Computed values

At the optB88-vdW level, trigonal Bi$_{2}$Ga$_{2}$S$_{5}$ (P-3m1, #164) (lattice fixed to that of Ga$_{2}$Bi$_{2}$Se$_{5}$) (remark: doubtful) shows a DOS within ~0.2 eV of E$_{F}$ of 0.175 states/eV per atom.